Simulation summary

Q: What does DFT-HSE06 give for NbBi3O7 [No. 20]?
A: The magnetic moment per atom is 0.0 μB per atom.